DFT results

At the HISS level, interstitial F in amorphous In-Ga-Zn oxide (In:Ga:Zn = 4:1:1) (at a site where it rests at charge -1 as a fluoride ion, with F bonded to In at 2.09 Å, In at 2.13 Å, Fermi level at the conduction band minimum, against ½F2) (remark: a learned potential made the glass; not checked against measurements; one site in one model) shows a formation energy (charge -1) of -4.11 eV. At the transition-state theory on HSE06-D3(BJ)//r²SCAN+rVV10 level, the reaction O-ZrCl3* + H2O → O-ZrCl2(OH)* + HCl (co-reactant's ligand exchange; following O-H* + ZrCl4 → O-ZrCl3* + HCl; the grafted Zr is bonded to one O and one OH of the surface) on amorphous InGaZnO4 with an areal OH density of 6.9 groups/nm² (lateral cell area of 1.16 nm²) (remark: r2SCAN+rVV10 missed its lab check on barriers; a higher saddle may lie on the way; one patch of a glass that a learned potential made; other bonds change too; the products lie above the transition state; the reference surface relaxed to a lower form) shows a log10 of the rate constant of crossing the barrier in s⁻¹ (from the adsorbed state, 400 °C) of 5.2. At the r²SCAN level, cubic elemental silicon in Fd-3m, #227 (under uniaxial tension along [110], all other stress components relaxed) shows a transverse strain (perpendicular to the load and to [001], at 15% tensile strain) of -0.6 %, a transverse strain (perpendicular to the load and to [001], at 17.5% tensile strain) of -0.6 %, a transverse strain (perpendicular to the load and to [001], at 20% tensile strain) of -0.6 %, a transverse strain (perpendicular to the load and to [001], at 22.5% tensile strain) of -0.5 %, a transverse strain (perpendicular to the load and to [001], at 25% tensile strain) of -0.7 % and a transverse strain (perpendicular to the load and to [001], at 27.5% tensile strain) of -0.8 %. According to GGA-PBEsol, one adsorbed F atom on an Cu(100) substrate (remark: the same calculation in r2SCAN+rVV10 missed its lab check on barriers) has a hopping diffusion barrier in the easiest direction of 0.039 eV. According to GGA-PBEsol, hexagonal YPt2B in P6_222, #180 (r2SCAN-optimized geometry) has a ballistic conductance per area (across the (0001) plane) of 0.144 ×10¹⁵ S/m², a ballistic conductance per area (across the (10-10) plane) of 0.0970 ×10¹⁵ S/m², a ballistic conductance per area (across the (11-20) plane) of 0.0970 ×10¹⁵ S/m² and a ballistic conductance per area (across the (10-11) plane) of 0.115 ×10¹⁵ S/m². According to PBE0-D3(BJ)/SMD//B3LYP-D4, P–O bond cleavage in PO(OH)2-OPO(OH)2 (a cluster model of phosphosilicate glass) by HF in aqueous solution (3 additional explicit water molecules, 1 M etchant, associative mechanism) (remark: this method missed its lab check) has a Gibbs energy of the reactant complex relative to the separated reactants (25 °C) of -30.5 kJ/mol, a Gibbs energy of the first transition state relative to the separated reactants (P-F forms and H transfer, 25 °C) of 58.5 kJ/mol, a Gibbs energy of the first intermediate relative to the separated reactants (adduct, 25 °C) of 29.7 kJ/mol, a Gibbs energy of the second intermediate relative to the separated reactants (adduct, 25 °C) of 8.8 kJ/mol, a Gibbs energy of the third transition state relative to the separated reactants (P-O breaks and H transfer, 25 °C) of 12.2 kJ/mol and a Gibbs energy of the product complex relative to the separated reactants (25 °C) of -58.1 kJ/mol. According to a collision-limit estimate on r²SCAN-D4//PBE0-D3(BJ), the gas-phase reaction Mo(vinyl)F5 → MoF5 + vinyl (remark: not checked against measurements) has a log10 of an upper bound on the high-pressure rate constant in s⁻¹ (200 °C) of 2.8, a log10 of an upper bound on the high-pressure rate constant in s⁻¹ (300 °C) of 5.8 and a log10 of an upper bound on the high-pressure rate constant in s⁻¹ (400 °C) of 7.8. According to rev-vdW-DF2, Mo(CH3NCH2) adsorbed on the (110) facet of Mo3Si with Si as the terminating layer has a net Bader charge on the adsorbate of -0.35 e, a work function change on adsorption (one adsorbate per 1.35 nm²) of -0.41 eV and a highest harmonic wavenumber of the adsorbate of 3052 cm-1. According to BEEF-vdW on rescaled rev-vdW-DF2 geometries, a substitutional Mn atom in the top layer of Ir(100) (remark: the same calculation in rev-vdW-DF2 missed its lab check on pure metals; the real surface reconstructs, unlike this one) has a substitution energy (Mn taken from a free Mn atom, Ir returned to solid Ir) of -4.07 eV and a segregation energy (from the like site 3.8 Å deep, negative if this site is favored) of -0.22 eV. At the harmonic transition-state theory on optB88-vdW//rev-vdW-DF2 level, CCCCC* dissociation into CCC* and C2* on Rh(111) (remark: the same calculation in rev-vdW-DF2 missed its lab check on barriers) shows a log10 of the forward rate constant in s⁻¹ (200 °C) of -3.9, a log10 of the forward rate constant in s⁻¹ (300 °C) of -1.0, a log10 of the forward rate constant in s⁻¹ (400 °C) of 1.0 and a log10 of the backward rate constant in s⁻¹ (300 °C, per site at unit coverages) of 1.5. At the r²SCAN+rVV10 level, the reaction Hf(THF)* + 4 Cl* → Hf vacancy + HfCl4(THF)(g) at a top Hf atom (originally bonded to 4 O and 3 Cl) on Cl-terminated (-111) surface of monoclinic HfO2 with 9.2 Cl atoms per nm² (A = 1.31 nm² per surface cell) (remark: not checked against measurements; includes the strain of a crowded layer; may include a rearrangement of the surface) shows a desorption energy of the etch product of 1.93 eV. According to r²SCAN ΔSCF on r²SCAN+rVV10 geometries, a Cl atom (bonded to 3 W of the surface) of reacted SiHCl3 (split into Cl2HSi (on W) and Cl (on W)) on bare W(110) (coverage 0.88 per nm²) (remark: not checked against measurements; other products may be lower) has a core-level Cl 2p3/2 binding-energy shift (relative to Cl bonded to Si in gaseous SiHCl3, after adding the adsorbate-free surface's work function) of -2.08 eV, an initial-state part of the Cl 2p3/2 shift (relative to Cl bonded to Si in gaseous SiHCl3, after adding the adsorbate-free surface's work function) of 1.27 eV and a final-state (screening) part of the Cl 2p3/2 shift (relative to Cl bonded to Si in gaseous SiHCl3, after adding the adsorbate-free surface's work function) of -3.35 eV. According to GGA-PBEsol, wurtzite GaN co-doped with Mg (16.7% of cation sites) and Nb (8.33% of cation sites) (cell and ions relaxed to zero stress, one Ga36Mg8Nb4N48 SQS cell, single ferroelectric domain) (remark: not checked against measurements) has an elastic constant C11 of 289 GPa, an elastic constant C12 of 122 GPa, an elastic constant C13 of 98 GPa, an elastic constant C33 of 291 GPa and an elastic constant C44 of 76 GPa. According to HSE06 on r²SCAN+rVV10 geometries, an isolated slab of 6 cation layers cleaved from bulk brookite TiO2 parallel to (100) (planes indexed using lattice constants 9.2, 5.4, 5.1 Å, surface oxygen replaced by NH, 1 on each face of the 28 Å² cell) (remark: not checked against measurements) has a surface energy (mean of both faces, relative to the crystal and free NH3 and H2O at 0 K) of 1.63 J/m² and an energy change from the bare film (per O replaced by NH, taking up NH3 and giving off H2O, negative if favorable) of 1.121 eV. At the HSE level, B on N's site in alpha-Si3N4 in P31c (on the 2a site with 3 Si neighbours at a mean 1.73 Å) shows a highest stable charge of 1 e and a lowest stable charge of -2 e. According to GGA-PBEsol, a Pb-for-Ga substitution in wurtzite gallium mononitride (net charge +1 e) (remark: from a small supercell, whose images affect the defect strongly) has a distance from Pb to N (the 3 nearest N) of 2.12 Å, a stretching force constant between Pb and N (the 3 nearest N) of 11.2 eV/Å², a distance from Pb to N (the 4th nearest N) of 2.14 Å and a stretching force constant between Pb and N (the 4th nearest N) of 10.2 eV/Å². According to GGA-PBEsol, hexagonal Li2CuP in P6_3/mmc, #194 (r2SCAN-optimized geometry) has a mean Fermi velocity of 6.73 ×10⁵ m/s. According to PBE0-D3(BJ)/SMD//B3LYP-D4, the aqueous cleavage of the In-O bond of In(OH)2(H2O)-OZn(OH)(H2O)2 (a cluster model of an oxide of In, Ga, Zn or Sn, such as IGZO or ITO) by H2O2 (keeping its O-O bond) (plus 3 explicit H2O, etchant conc. 1 M, route beginning with attachment of the incoming group to the metal) (remark: this method missed its lab check; the metal has fewer neighbors than in many solids, so may react far more easily than its film; the metal may hold too few waters; ωB97M-V's barriers on metals are below measured ones; forms with a further bridge, which can be much lower, were left out) has a Gibbs energy barrier at 25 °C (largest rise from the reactants or any minimum reached first) of 37.9 kJ/mol and a log10 of the Eyring rate per bond in s⁻¹ (25 °C, 1 mol/L of etchant) of 6.1. At the r²SCAN+rVV10 level, a surface O atom (bonded to Si, and to Si of the adsorbate; 0.1 Å above the adsorbate-free surface's top heavy atom) beside the adsorbed product of the step O-SiMe2(NMe2)* + H → O-SiMe(NMe2)* + CH4 (earlier: SiMe2(NMe2)2 binds at O-H and loses NMe2 as HNMe2) on (101) surface of α-cristobalite SiO2 with a single-silanol density of 4.9 nm⁻² (θ = 0.61 nm⁻²) (remark: the product may have lower forms) shows a bond length O-Si of 1.61 Å and a bond length O-Si (to the adsorbate) of 1.64 Å. At the r²SCAN+rVV10//rev-vdW-DF2 level, solid Sn(C5H10NO2)4 (C5H10NO2 has SMILES CCN(CC)C(=O)[O-]) (molecular crystal, space group C2/c, Z = 2 in the primitive cell) (remark: the same calculation in rev-vdW-DF2 missed its lab check on differences between like compounds) shows a static sublimation energy (no vibrations) of 218.7 kJ/mol and a sublimation enthalpy at 298 K (estimated as the static energy minus 2RT) of 213.8 kJ/mol. According to r²SCAN, a Si-for-In substitution in bixbyite diindium trioxide (charge +1, S6 symmetry, local vibrational mode: the 2nd highest of 3 found about its light atoms, in a phonon gap) (remark: further local modes may be missing; may lie within the host's longitudinal optical band) has a share of the mode's kinetic energy (on the defect's Si) of 0.11, a share of the mode's kinetic energy (on a nearby In, the highest in share of 4 such) of 0.07, a share of the mode's kinetic energy (on a nearby In, the 2nd highest in share of 4 such) of 0.07, a share of the mode's kinetic energy (on a nearby In, the 3rd highest in share of 4 such) of 0.05, a share of the mode's kinetic energy (on a nearby In, the 4th highest in share of 4 such) of 0.05 and a share of the mode's kinetic energy (on an O 1.86 Å from the defect's Si, the highest in share of 6 such) of 0.04. According to scalar-relativistic r²SCAN, a pair of neutral Mo and Ta atoms in vacuum (putative electronic ground state) has an energy of the next electron configuration found above the lowest (0.35 Å apart) of 0.23 eV, an energy of the next electron configuration found above the lowest (0.4 Å apart) of 0.96 eV, an energy of the next electron configuration found above the lowest (0.45 Å apart) of 0.20 eV, an energy of the next electron configuration found above the lowest (0.5 Å apart) of 0.01 eV, an energy of the next electron configuration found above the lowest (0.6 Å apart) of 0.11 eV and an energy of the next electron configuration found above the lowest (0.7 Å apart) of 0.31 eV. At the r²SCAN+rVV10 level, a short-circuited TiC(001)/BaTiO3(001)/TiC(001) heterostructure with BaTiO3 in the tetragonal P4mm phase (16 cation planes thick, ending in TiO2 below and BaO above, rock-salt TiC strained to fit the film, abrupt single-domain model, polarized toward the top interface, at the interface that the polarization points toward) (remark: not checked against measurements; the electrode is strained by up to 8.2%) shows a distance from the film's outermost cations to the electrode's first plane of 2.97 Å, a buckling of the electrode's first plane of 0.31 Å, a Bader charge of the nearer half of the electrode of -0.59 e/nm², a mean Bader charge of the film's outermost O of -1.25 e and a greatest height of the film's O beyond its outermost cations of -0.10 Å. According to r²SCAN+rVV10, the removal of one surface atom as MgF2(g) on OH-terminated MgO(111) (initial bridging hydroxyl density 13.1 nm⁻²) with HF adsorbed at a coverage of 6.6 nm⁻² (A = 0.92 nm² per surface cell) (remark: not checked against measurements; a rebuilt layer, which a real surface needn't reach; an upper bound) has a removal energy (at the easiest site found, with any ligands taken from the surface) of 5.84 eV. At the r²SCAN level, interstitial Al in amorphous Ru50Ta50 (largest interstitial voids as initial sites, relaxed, arithmetic mean over sites) (remark: this method missed its lab check; a learned potential made the glass; single hops understate the barrier to diffusion) shows a barrier of the easiest single hop of 1.37 eV. According to LAK on r²SCAN geometries, 4H-SiC (P63mc) doped with boron to 1.0×10²¹ cm⁻³ (2.08% of the carbon sites) (neutral impurity under periodic boundary conditions, cubic-like (k) site surrounded by 4 Si, site-symmetry group 3m, cell held at the undoped r2SCAN lattice, without spin-orbit coupling) (remark: the same calculation in HSE06 missed its lab check; another form is close in energy, and other methods may prefer it) has an optical effective mass (undoped host with as many holes in rigid bands) of 1.07 m_e and a unscreened plasma energy (undoped host with as many holes in rigid bands) of 1.14 eV. According to HISS, F interstitial in amorphous In-Ga-Zn-O (In:Ga:Zn = 10:1:1) (site of a twofold-coordinated fluoride anion at charge -1, F–In distances of 2.14 and 2.17 Å, Fermi energy at the conduction band edge, with respect to ½F2) (remark: a learned potential made the glass; not checked against measurements; one site in one model) has a formation energy (charge -1) of -3.00 eV. At the r²SCAN+rVV10 level, a RuAl(001)/PbTiO3(001)/RuAl(001) capacitor (P4mm film, Ru-terminated electrodes) under short-circuit boundary conditions (PbO-terminated film of 17 cation planes, RuAl electrodes (CsCl structure) coherently strained to the film, sharp interfaces, monodomain) (remark: not checked against measurements) shows a lower principal strain of the electrode to fit the film (positive if tensile) of -8.0 % and a higher principal strain of the electrode to fit the film (positive if tensile) of -8.0 %. According to GGA-PBEsol, Ru on Al's site in IrAl in Pm-3m (remark: not checked against measurements) has a formation energy relative to that of Ru's most stable site (extreme Ir-rich limit, where a native defect costs no energy) of 2.91 eV, a formation energy relative to that of Ru's most stable site (extreme Al-rich limit, where a native defect costs no energy) of 3.24 eV and a formation energy relative to that of Ru's most stable site (chemical potentials midway between their two extremes) of 3.07 eV. At the RPBE on r²SCAN+rVV10 geometries level, a RhAl(001)/PbTiO3(001)/RhAl(001) capacitor (P4mm film, Rh-terminated electrodes) under short-circuit boundary conditions (16 cation planes thick, ending in TiO2 below and PbO above, CsCl-type RhAl strained to fit the film, abrupt single-domain model, polarized away from the top interface) (remark: the same calculation in HSE06 missed its lab check; the electrode is strained by up to 7.8%; carriers spilled into the film in r2SCAN+rVV10, so barriers and fields reflect a pinned band edge, not the interface) shows an electron barrier (interface that the polarization points away from) of 0.72 eV, an electron barrier (interface that the polarization points toward) of -0.35 eV, a hole barrier (interface that the polarization points away from) of 1.01 eV and a hole barrier (interface that the polarization points toward) of 2.08 eV. According to r²SCAN-D4//ωB97X-D3(BJ), the gas-phase dissociative ionization e⁻ + SeH(OiPr) → SeH⁺ + OiPr + 2 e⁻ (remark: not checked against measurements) has a thermochemical threshold energy at 0 K of 11.87 eV. At the r²SCAN level, wurtzite Al0.75Sc0.25N in which Be replaces 4.17% of the cations and O replaces 4.17% of the anions (stress-free, Al34Sc12Be2N46O2 SQS supercell, one configuration) (remark: the same calculation in r2SCAN+rVV10 missed its lab check) shows an optical permittivity perpendicular to c of 4.69 and an optical permittivity along c of 4.92.